DFT results

* Cd3SSe4Zn2 (space group Cm), neutral native Se interstitial, 30-atom cell, from the pure elements: PET-OMat-S (machine-learned potential) E_f 1.64 eV
* AgCuGeHgSe4 (space group I-4), neutral Se monovacancy, 32-atom cell, from the pure elements: r2SCAN+SOC (remark: doubtful: it includes the strain energy of another functional's geometry) E_f 1.68 eV